DFT results

ZnGeAsP (#9) (temperature: 300, mass of: P, mass: 74.9) was studied in Boltzmann equation in r2SCAN, with P's mass set to 74.9, where its off-diagonal share of the phonon thermal conductivity at room temperature from r2SCAN Boltzmann transport with one atomic species assigned a different mass equals 0.75 %, its Γ_4ph/Γ_total of heat-carrying phonons at room temperature (r2SCAN, BTE, mass of one element changed) equals 7.4 %, its phonon mean free path at 50% cumulative lattice thermal conductivity at room temperature (BTE, r2SCAN, one element's mass changed) equals 211.1 nm, its a-axis lattice thermal conductivity κ_lat at room temperature with mass substitution on one element (r2SCAN, phonon BTE) equals 22.27 W/(m·K), its b-axis lattice thermal conductivity at room temperature (BTE, r2SCAN) with the atomic mass of one element changed equals 21.49 W/(m·K) and its c-axis lattice thermal conductivity at room temperature from the Boltzmann transport equation in r2SCAN with the atomic mass of one element altered equals 22.99 W/(m·K).
Mg2SeS (Pna21) (temperature: 300, mass of: S, mass: 79.0) was studied in Boltzmann equation in r2SCAN, with S's mass set to 79, where its off-diagonal share of the phonon thermal conductivity at room temperature from r2SCAN Boltzmann transport with one atomic species assigned a different mass equals 1.44 %, its Γ_4ph/Γ_total of heat-carrying phonons at room temperature (r2SCAN, BTE, mass of one element changed) equals 14.6 %, its phonon mean free path at 50% cumulative lattice thermal conductivity at room temperature (BTE, r2SCAN, one element's mass changed) equals 80.0 nm, its a-axis lattice thermal conductivity κ_lat at room temperature with mass substitution on one element (r2SCAN, phonon BTE) equals 18.84 W/(m·K), its b-axis lattice thermal conductivity at room temperature (BTE, r2SCAN) with the atomic mass of one element changed equals 18.97 W/(m·K) and its c-axis lattice thermal conductivity at room temperature from the Boltzmann transport equation in r2SCAN with the atomic mass of one element altered equals 21.89 W/(m·K).
Cu2CdGeSeS3 (Cm) (temperature: 300, mass of: Ge, mass: 118.7) was studied in Boltzmann equation in r2SCAN, with Ge's mass set to 118.7, where its off-diagonal share of the phonon thermal conductivity at room temperature from r2SCAN Boltzmann transport with one atomic species assigned a different mass equals 2.25 %, its Γ_4ph/Γ_total of heat-carrying phonons at room temperature (r2SCAN, BTE, mass of one element changed) equals 16.2 %, its phonon mean free path at 50% cumulative lattice thermal conductivity at room temperature (BTE, r2SCAN, one element's mass changed) equals 148.4 nm, its a-axis lattice thermal conductivity κ_lat at room temperature with mass substitution on one element (r2SCAN, phonon BTE) equals 5.55 W/(m·K), its b-axis lattice thermal conductivity at room temperature (BTE, r2SCAN) with the atomic mass of one element changed equals 5.01 W/(m·K) and its c-axis lattice thermal conductivity at room temperature from the Boltzmann transport equation in r2SCAN with the atomic mass of one element altered equals 4.63 W/(m·K).
Within Boltzmann equation in r2SCAN, with Zn's mass set to 24.3, ZnTeO4 (#60) (temperature: 300, mass of: Zn, mass: 24.3) is found to have an off-diagonal share of the phonon thermal conductivity at room temperature from r2SCAN Boltzmann transport with one atomic species assigned a different mass of 9.40 %, a Γ_4ph/Γ_total of heat-carrying phonons at room temperature (r2SCAN, BTE, mass of one element changed) of 5.1 %, a phonon mean free path at 50% cumulative lattice thermal conductivity at room temperature (BTE, r2SCAN, one element's mass changed) of 26.5 nm, an a-axis lattice thermal conductivity κ_lat at room temperature with mass substitution on one element (r2SCAN, phonon BTE) of 4.49 W/(m·K), a b-axis lattice thermal conductivity at room temperature (BTE, r2SCAN) with the atomic mass of one element changed of 3.59 W/(m·K) and a c-axis lattice thermal conductivity at room temperature from the Boltzmann transport equation in r2SCAN with the atomic mass of one element altered of 5.53 W/(m·K).